MgO(111) (hydroxylated, initial bridging OH: 13.1 nm⁻², HCl adsorbed: 2.2 nm⁻²), 0.92 nm² cell by r2SCAN+rVV10 (remark: from a provisional projection) -> mean H-Cl ICOHP (added H bonded to 1 Cl) -5.98 eV, mean H-Cl bond order ICOBI (added H bonded to 1 Cl) 0.66